First-principles data

* ordered Hf0.5Zr0.5O2 (Pc), Si-on-Hf substitution next to a La-on-Zr substitution, polar orthorhombic phase, Hf and Zr in alternate (001) planes, charge 0, spin 1/2, about C1 symmetry, nucleus: Zr with 7 O at 2.03 to 2.41 Å, 2.05 Å from the atom with the most spin: r²SCAN on HSE06 geometries (remark: a lower, rearranged state exists; the sign means little, as η is near 1) quadrupole interaction constant eQV_zz/h for zirconium-91 -29.8 MHz
* wurtzite AlN, Zr-on-Al substitution next to a Si-on-Al substitution, charge +1, spin 1/2, about C1 symmetry, nucleus: Zr with 5 N at 2.03 to 2.73 Å, part of the defect and with the most spin: DD-PBE0 on HSE06 geometries (remark: hardly checked against measurements for such a metal; much of the isotropic part may be the PAW potential's error; the isotropic part is numerically unsure by about 3 MHz; the orbital term is left out, and may be large; the isotropic part lacks core polarization) ⁹¹Zr isotropic hyperfine coupling constant 89.9 MHz
* Ca-Pt-Cd compound Ca2Pt2Cd (Immm), monocrystalline with (011) top facet, current flow along [100], zero surface specularity: r²SCAN + a Boltzmann size-effect model (remark: not checked against measurements; its bulk resistivity comes from a calculation that missed its lab check) ρ(295 K) of a square wire, w = h = 5 nm 26.6 μΩ·cm, ρ(295 K) of a square wire, w = h = 10 nm 17.6 μΩ·cm, ρ(295 K) of a square wire, w = h = 20 nm 13.0 μΩ·cm
* H-covered Si(111), reaction GeCl2(g) + H* → GeHCl2* (insertion in a surface bond) at a surface Si atom, 1.15 nm² cell: r²SCAN+rVV10 (remark: not checked against measurements) activation barrier relative to the adsorbed state 1.03 eV, relative energy of the transition state (zero = separated reactants) 0.62 eV, E_a,rev 1.59 eV, ΔE‡_overall, largest rise from any state to a subsequent one 1.03 eV
* aminated (001) surface of monoclinic HfO2 with 3.8 bridging NH2 and 3.8 bridging OH groups per nm², C atom (bonded to H and 2 O) of intact adsorbed HCOOH, surface concentration Γ = 0.95 nm⁻²: HSE06 ΔSCF on r²SCAN+rVV10 geometries (remark: not checked against measurements; the surface is metastable, as it has a lower form; at best metastable, as a reacted form is lower; less sure, as electrons probably drifted into a level that the hole pulls down) C 1s CLS (ref. C bonded to H and 2 O in HCOOH gas) -1.53 eV
* amorphous ternary oxide containing indium and gallium in a mole ratio of 1 to 5, O atom (bonded to 3 Ga at 1.80 to 2.04 Å), defect-free quenched configuration #7: HSE06 on r²SCAN geometries (remark: such values missed their lab check; a learned potential made the glass) ¹⁷O C_Q 5.80 MHz
* C2SiTi3 (P6_3/mmc), interstitial Ir (Ir_i) diffusion: DFT (r2SCAN) Bader charge on Ir at the saddle point -2.56 e, m_Ir at the TS 0 μB, relaxation volume ΔV_rel at the transition state 16.4 Å3, shortest Ir-Si interatomic distance at the saddle point 2.29 Å, shortest Ir-Ti interatomic distance at the saddle point 2.72 Å
* InGaZnO4 (amorphous, quench rate = 3 K/ps), O atom (bonded to 2 Ga and 1 Zn; 2.61 Å from the defect) at an O vacancy holding one H (charge -1; as H on metal; the missing O was bonded to 2 Ga and 2 Zn; nearest metals Ga at 1.6 Å, Zn at 1.7 Å, Zn at 2.0 Å, Ga at 2.5 Å and Zn at 3.4 Å): DFT (r2SCAN) (remark: such values missed their lab check; a learned potential made the glass; it may ionize in a larger cell; metals trap two of the electrons, and in HSE06 such forms are almost never as stable as charge +1) ¹⁷O C_Q 3.83 MHz, EFG asymmetry parameter η 0.14